DFT results

## Rh4BeSi2 (Pnma)
r2SCAN results
modulus of rigidity: 101 GPa
elastic modulus (E): 265 GPa

## Be<sub>23</sub>CrO<sub>24</sub> (#156)
r2SCAN+U results
maximum local moment m<sub>max</sub>: 2.80 Bohr magnetons
magnetisation μ<sub>0M</sub>: 0.00 T
FM stabilisation energy against the most favourable competing order: -6 meV per magnetic atom

## Ga2Sn2O7 (I4/m)
r2SCAN results
magnetic moment: 0.00 μB/atom

## SmMoO<sub>3</sub> (#62)
r2SCAN+U results
bulk modulus B: 187 GPa

## InAl<sub>2</sub>F<sub>7</sub> (#26)
an optimally tuned hybrid (PBE-based, with a spin-orbit correction) results
computed optimally tuned hybrid-functional separation between the lowest direct gap and the fundamental gap: 0.00 eV

## BaSr<sub>7</sub>Ga<sub>4</sub>Nb<sub>4</sub>O<sub>24</sub> (#81), (111) surface
r2SCAN results
surface energy per unit area: 1.28 J/m^2

## RbBaSnNbO<sub>6</sub> (#216), temperature: 300
r2SCAN results
κ<sub>L</sub>,c(300 K) from DFT (r2SCAN) + phonon BTE: 9.23 W/m-K

## Li<sub>5</sub>Al<sub>4</sub> (#164)
r2SCAN results
modulus of rigidity: 43 GPa
elastic modulus (E): 97 GPa